Calculated properties

clean (001)-oriented C54 TiSi2 surface, C atom (bonded to 3 H and C; one of 6 alike) of intact adsorbed SiH2(NHtBu)2, coverage 0.64 per nm²; r2SCAN ΔSCF on r2SCAN+rVV10 geometries (remark: not checked against measurements; the thin slab distorts; the surface is metastable, as it has a lower form; at best metastable, as a reacted form is lower); initial-state part of the C 1s shift (relative to C bonded to 3 H and C in gaseous SiH2(NHtBu)2, after adding the adsorbate-free surface's work function) 0.80 eV
wurtzite zinc oxide [P63mc], hydrogen–copper complex (H_i–Cu_Zn), net spin 1 μB at charge +1 and 0 μB at charge 0; DFT-HSE06; generalized coordinate change ΔQ, charge states +1/0 2.77 amu^½ Å; maximum ionic displacement between the +1 and 0 charge states 0.26 Å
amorphous gallium zinc oxide with an atomic Ga:Zn ratio of 5:1, Ga atom (bonded to 5 O; 3.86 Å from the defect) at an O vacancy (charge 0; the missing O was bonded to 2 Ga and 1 Zn; nearest metals Ga at 1.3 Å, Zn at 1.8 Å, Ga at 2.4 Å, Ga at 2.9 Å and Zn at 3.5 Å); LAK on r2SCAN geometries (remark: such values missed their lab check; a learned potential made the glass); ⁷¹Ga quadrupole coupling constant (C_Q) 10.0 MHz
HCl(ads) → Cl(ads) + H(ads) on Mo(321) with 7.2 Cl atoms per nm² preadsorbed, 1.11 nm² cell; optB88-vdW//rev-vdW-DF2 (remark: not checked against measurements); ΔE_r (each adsorbed species calculated separately) -1.93 eV
Mg on Hf's site near the interface of monoclinic HfO2(001) on amorphous SiO2, 1.2 Å into the monoclinic HfO2 from interface 2, at a site bonded to 7 O; DFT-HSE06 (remark: one site in one model); net spin polarization N↑ − N↓ in charge state +1 1 μB; d_min of the Mg atom (bond to O, q = +1) 2.005 Å; intrinsic atomic orbital charge, Mg atom, q = +1 1.64 e; largest Hirshfeld atomic magnetic moment, on O, in charge state +1 0.85 μB
wurtzite aluminum nitride [P63mc], hafnium–hafnium complex (Hf_Al–Hf_Al), charge -1, spin 1/2, about Cs symmetry, nucleus: Al with 4 N at 1.85 to 1.91 Å, 3.34 Å from the atom with the most spin, mean of 2 alike; DD-PBE0 on HSE06 geometries (remark: the sign means little, as η is near 1); ²⁷Al C_Q -3.17 MHz
amorphous gallium zinc oxide with an atomic Ga:Zn ratio of 2:1, Ga atom (bonded to 4 O and 1 H; to 5 O without the defect; 1.79 Å from the defect) at an O vacancy holding one H (charge +1; as H on metal; the missing O was bonded to 2 Ga and 2 Zn; nearest metals Zn at 1.9 Å, Ga at 1.9 Å, Zn at 2.4 Å, Ga at 2.4 Å and Zn at 3.4 Å); DFT-r2SCAN (remark: not checked against measurements; a learned potential made the glass; without the cell's charged background, about 0.2 eV higher per unit of positive charge; with the core hole its sign may differ); ΔE_B(Ga 1s, initial state) with respect to the pristine-film Ga average 0.24 eV; initial-state chemical shift of the Ga 1s XPS binding energy from the same atom's defect-free value 0.47 eV
substitutional Cl on the O site in amorphous In-Ga-O (In:Ga = 1:1), at an O site originally bonded to Ga at 1.83 Å, In at 2.11 Å, In at 2.16 Å; HISS (remark: a learned potential made the glass; not checked against measurements; one site in one model); Fermi level, counted upwards from the conduction band minimum, at which the ion takes two electrons and parts into a neutral O vacancy and a distant ion (charge +1) 0.52 eV
hydroxylated bixbyite In2O3(111) surface with a bridging OH density of 3.4 nm⁻², reaction O-SnMe3* + H2O → O-SnMe2(OH)* + CH4 (co-reactant's ligand exchange; following O-H* + SnMe4 → O-SnMe3* + CH4; the grafted Sn is bonded to one O of the surface), 1.78 nm² cell; HSE06-D3(BJ)//r2SCAN+rVV10 (remark: not checked against measurements); reactant adsorption energy (negative if bound) -1.00 eV; overall reaction energy, from separated reactants to separated products -0.60 eV; energy of reaction from isolated reactants to isolated products, at the best site identified -0.98 eV; E_rxn with the gaseous product still adsorbed, relative to the separated reactants -0.91 eV; product desorption energy 0.31 eV
substitutional Ge at the Ni site 0.1 Å below the Ni/Si-terminated NiSi(010) surface, axes b < a < c, Ge relaxes off the site; r2SCAN+rVV10 on rescaled rev-vdW-DF2 geometries (remark: the same calculation in rev-vdW-DF2 missed its lab check on pure metals); ΔE for host + Ge(s) → host with Ge replacing one Ni + Ni(s, ferromagnetic) 0.58 eV; E_seg (vs. equivalent site 5.0 Å deep, negative when this site is preferred) -2.74 eV
hexagonal niobium nitride (NbN) [P-6m2], lanthanum diffusing by the vacancy mechanism, on Nb's site, paired with a vacancy of Nb; PBEsol on r2SCAN geometries (remark: not checked against measurements); vacancy–solute binding energy, positive for attraction 1.60 eV
SiC [P63mc], Sc on Si's site at the C core of the Frank partial of vacancy type, 4H polytype, Burgers vector 1/4[0001], line along ⟨11-20⟩, fault plane (0001), lowest core structure found, one defect per 12.3 Å of line; DFT-r2SCAN (remark: this method missed its lab check in Si; the clean core has a lower form, which was corrected for); segregation energy to the dislocation with E_F at VBM + 0.57 eV, sign chosen so that positive means attraction 3.33 eV; segregation energy to the dislocation with E_F at VBM + 1.74 eV, sign chosen so that positive means attraction 2.43 eV
orthorhombic rhodium silicide (RhSi) [Pnma], La solute, rich limits set by the pure elements or spontaneous vacancies, ignoring other compounds; optB86b-vdW on r2SCAN geometries (remark: the same calculation in r2SCAN missed its lab check; may not be converged with the cell's size; this route is in doubt); equilibrium activation energy for diffusion by the Si vacancy mechanism, relative to its most stable site (Rh-rich limit) 1.67 eV; equilibrium E_a for Si-vacancy-assisted diffusion from the ground-state site, Si-rich 4.37 eV
wurtzite gallium nitride, osmium dopant on a gallium site, charge +2, spin 1/2, about Cs symmetry, nucleus: Ga with 4 N at 1.92 to 2.01 Å, 3.19 Å from the atom with the most spin; DFT-HSE06 (remark: the isotropic part lacks core polarization); ⁶⁹Ga principal hyperfine coupling constant (smallest in magnitude) -6.94 MHz; ⁶⁹Ga principal hyperfine coupling constant (second largest in magnitude) -7.60 MHz; principal value of A(⁶⁹Ga) with the greatest magnitude -8.53 MHz
amorphous indium gallium oxide with an atomic In:Ga ratio of 1:2, In atom (bonded to 5 O; 3.19 Å from the defect) at an O vacancy holding one H (charge -1; as H on metal; the missing O was bonded to 3 Ga; nearest metals Ga at 1.6 Å, Ga at 2.1 Å, Ga at 2.9 Å, In at 3.1 Å and In at 3.4 Å); DFT-r2SCAN (remark: not checked against measurements; a learned potential made the glass; metals trap two of the electrons, and in HSE06 such forms are almost never as stable as charge +1; includes a lasting rearrangement of the glass; without the cell's charged background, about 0.2 eV higher per unit of positive charge; with the core hole its sign may differ); ΔE_B(In 1s, initial state) with respect to the pristine-film In average 0.15 eV; initial-state chemical shift of the In 1s XPS binding energy from the same atom's defect-free value -0.10 eV
gas-phase dissociation Co(CO)2(NO)(thf) → Co(CO)2(thf) + NO, thf: tetrahydrofuran; B2GP-PLYP-D3(BJ)//ωB97X-D3(BJ) (remark: not checked against measurements; spin-contaminated); bond dissociation energy (BDE) at 0 K 2.05 eV